Simulation summary

The reaction Hf(NMe2)4 → C8H23HfN4* + H* (by C-H scission; Hf(NMe2)4 = tetrakis(dimethylamido)hafnium) at a full inhibitor layer of methoxytrimethylsilane (bound by SiMe3(OMe) → SiC4H11O* + ½ H2; 2.5 per nm²), less one molecule per cell, on clean Ru(0001) surface (supercell area 1.57 nm², p_gas = 10 Pa) was studied in transition-state theory on optB88-vdW//r2SCAN+rVV10 (remark: not checked against measurements; a higher saddle may lie on the way; an unconfirmed saddle; no path to this product was searched; the inhibitors move aside, over an unknown barrier; with estimated vibrations), where its common logarithm of the rate coefficient for the reverse process (per second) at 250 °C equals 4.9.

Within transition-state theory on rev-vdW-DF2//r2SCAN+rVV10, the reaction Hf(NEtMe)4 → HfC12H32N4(H)* (in which the surface's O-H bond parts, with what it took from the surface in brackets; Hf(NEtMe)4 = tetrakis(ethylmethylamido)hafnium) at a full inhibitor layer of bis(dimethylamino)dimethylsilane (bound by SiMe2(NMe2)2 + H* → SiC4H12N* + C2H7N; 1.7 per nm²) on non-crystalline HfO2 with 6.7 surface OH groups per square nanometer (supercell area 1.19 nm², p_gas = 10 Pa) (remark: not checked against measurements; a product has no bond to the surface, and might desorb; one patch of a glass that a learned potential made; with estimated vibrations) is found to have a common logarithm of the rate coefficient for the reverse process (per second) at 250 °C of 12.5.

Within transition-state theory on r2SCAN+rVV10, the reaction MoOCl4 → MoOCl3* + Cl* at a full inhibitor layer of (dimethylamino)trimethylsilane (bound by SiMe3(NMe2) → SiC5H14N* + ½ H2; 2.0 per nm²) on clean W(110) surface (supercell area 1.48 nm², p_gas = 10 Pa) (remark: not checked against measurements; other bonds change too; the inhibitors move aside, over an unknown barrier; with estimated vibrations) is found to have a common logarithm of the rate coefficient for the reverse process (per second) at 400 °C of 7.7.

Within transition-state theory on r2SCAN+rVV10, the reaction HfCp(NMe2)3 → C11H22HfN3* + H* (by C-H scission; HfCp(NMe2)3 = (cyclopentadienyl)tris(dimethylamido)hafnium) at a full inhibitor layer of ethanethiol (bound by EtSH → C2H5S* + ½ H2; 6.1 per nm²), less one molecule per cell, on bare Cu(111) (1.48 nm² cell, gas at 10 Pa) (remark: not checked against measurements; a product has no bond to the surface, and might desorb; the inhibitors move aside, over an unknown barrier; with estimated vibrations) is found to have a common logarithm of the rate coefficient for the reverse process (per second) at 250 °C of 7.2.

Within transition-state theory on optB88-vdW//r2SCAN+rVV10, the reaction MoCl5 → MoCl4* + Cl* at a full inhibitor layer of iodoethane (bound by EtI + H* → C2H5* + HI; 4.5 per nm²), less one molecule per cell, on non-crystalline Al2O3 with 7.2 surface OH groups per square nanometer (supercell area 1.11 nm², p_gas = 10 Pa) (remark: not checked against measurements; a higher saddle may lie on the way; a product has no bond to the surface, and might desorb; a surface atom is drawn up, over an unknown barrier; an unconfirmed saddle; one patch of a glass that a learned potential made; other bonds change too; the slab has a lower form; with estimated vibrations) is found to have a common logarithm of the rate coefficient for the reverse process (per second) at 400 °C of 2.2.

Within transition-state theory on rev-vdW-DF2//r2SCAN+rVV10, the reaction Ru(tmm)(CO)3 → Ru(tmm)(CO)2* + CO* (Ru(tmm)(CO)3 = tricarbonyl(trimethylenemethane)ruthenium) at a full inhibitor layer of 1-hexyne (bound by BuCCH → C6H9* + ½ H2; 5.6 per nm²) on bare (100) face of TiN (supercell area 1.78 nm², p_gas = 10 Pa) (remark: not checked against measurements; a higher saddle may lie on the way; a spectator ligand has slipped on or left its metal; an unconfirmed saddle; the inhibitors move aside, over an unknown barrier; with estimated vibrations) is found to have a common logarithm of the rate coefficient for the reverse process (per second) at 250 °C of 2.5.

The reaction N-H* + Zr(NMe2)4 → N-Zr(NMe2)3* + HNMe2 (Zr(NMe2)4 = tetrakis(dimethylamido)zirconium) on amorphous Si3N4 with 4.3 NH2 and 4.3 NH per nm² (1.16 nm² cell, gas at 10 Pa) was studied in transition-state theory on rev-vdW-DF2//r2SCAN+rVV10 (remark: this method missed its lab check on sticking probabilities; crowded by its periodic images; includes a surface proton's move; its edge-sharing tetrahedra may be unusually reactive; one patch of a glass that a learned potential made; the slab has a lower form), where its common logarithm of the rate coefficient for the reverse process (per second) at 250 °C equals 12.8.

The reaction [C2H5O]* + HfCl4 → Cl* + [C2H5O]HfCl3 at a full inhibitor layer of ethanol (bound by EtOH → C2H5O* + ½ H2; 5.9 per nm²), less one molecule per cell, on clean Mo(110) surface (supercell area 1.54 nm², p_gas = 10 Pa) was studied in transition-state theory on r2SCAN+rVV10 (remark: not checked against measurements; from a constrained structure, not a true saddle; the reference layer relaxed to a lower form; the top may be a constrained point on the way into the layer; with estimated vibrations), where its common logarithm of the rate coefficient for the reverse process (per second) at 250 °C equals -0.7 and its base-10 logarithm of the reactive sticking coefficient, 250 °C equals -5.9.